With LAK on r2SCAN geometries, we obtain for an In atom (bonded to 5 O at 2.06 to 2.24 Å) in a-InGaZnO4 (low density, 4.75 g/cc) (quenched structure 4, no defects) (remark: such values missed their lab check, which had only other elements; a learned potential made the glass) a quadrupole coupling C_Q of ¹¹⁵In of -136 MHz.